Calculated properties

Crystal & System & Method & Ionisation energy [eV] \\
\hline
Co1 P1 S4 & two-dimensional crystal & rSCAN & 6.08 \\